Au2Al3Pb (R-3m) / r²SCAN / magnetic moment per atom: 0.0 μB/atom
HgSe (No. 6) / r²SCAN+rVV10 / magnetic moment per atom: 0.0 μB/atom
Pd₃CuS (No. 9) / r²SCAN / magnetic moment per atom: 0.0 μB/atom
Ag2Ta2O7 (Fd-3m) / r²SCAN (remark: the magnetic order is undecided) / magnetic moment per atom: 0.2 μB/atom
Mg₂SeF₂ (No. 141) / HSE06 / magnetic moment per atom: 0.0 μB/atom
Be7AlAsTe7 (Pmm2) / r²SCAN+rVV10 / magnetic moment per atom: 0.0 μB/atom
LaGaAl₄₄Si₁₄ (No. 83) / r²SCAN / magnetic moment per atom: 0.0 μB/atom
Ca₇MnHf₆N₁₄ (No. 148) / r²SCAN (remark: the magnetic order is undecided) / magnetic moment per atom: 0.1 μB/atom
Ga₂Al₂GeSb₂Te (No. 16) / r²SCAN / magnetic moment per atom: 0.0 μB/atom
CsSc₁₃In₁₂Hf₅Se₃₆ (No. 2) / r²SCAN+rVV10 / magnetic moment per atom: 0.0 μB/atom
CdI2-type TiTe₂ / r²SCAN+rVV10 / magnetic moment per atom: 0.0 μB/atom
LiNiVO₄ (No. 74) / r²SCAN+U / magnetic moment per atom: 0.0 μB/atom